Formula & Space group & Case & Theory & WGP extinction ratio at λ = 222 nm [dB] & WGP transmittance T at λ = 222 nm [%] \\
\hline
cubic NaBaNb$_2$O$_6$ & Fm$\bar{3}$m, no. 225 & gap: HSE06, wavelength: 222, period: 90, width: 27, height: 134 & Meep, on r2SCAN & 30.2 & 45 \\